We ran vdW-DF2 on alpha-KrF2 (space group I4/mmm) (remark: doubtful) and found that its directional harmonic mean hole mass ⟨1/m$_{h}$*⟩⁻¹ is 4.431 m₀.

When SrPdPt$_{2}$O$_{6}$ (space group Cmmm, #65) is calculated with PBEsol, the softest optical mode frequency at q = 0 (negative if unstable) is 104.7 1/cm.